First-principles data

crystal, system, theory, remark, result
"bare NiSi(010), in the setting Pnma, whose b is the shortest axis", "O atom (bonded to O, and to Si of the surface; one of 2 alike) of intact adsorbed O2, coverage 0.89 per nm²", r2SCAN ΔSCF on r2SCAN+rVV10 geometries, "its lab check passed, but had no case like this; the thin slab distorts; the surface is metastable, as it has a lower form; at best metastable, as a reacted form is lower", "O 1s BE (vs. EF, one-point calibration to experiment) 530.87 eV"
hydroxylated α-Al2O3(0001) surface with 15.3 bridging OH groups per nm², "surface O atom (bonded to H and 2 Al, and to Mg of the adsorbate; donating 2 H bonds to O; 0.1 Å above the adsorbate-free surface's top heavy atom; one of 2 alike) beside intact adsorbed MgCp2, adsorbed at an areal density of 0.73/nm²", HSE06 ΔSCF on r2SCAN+rVV10 geometries, "its lab check passed, but had no case like this; partly dissociated, with a bond stretched by over 18%", "O 1s core ionization energy (relative to the vacuum level of the surface with no adsorbate, calibrated using one experimental peak) 535.90 eV; O 1s chemical shift referenced to the substrate's own O 1s line 1.74 eV"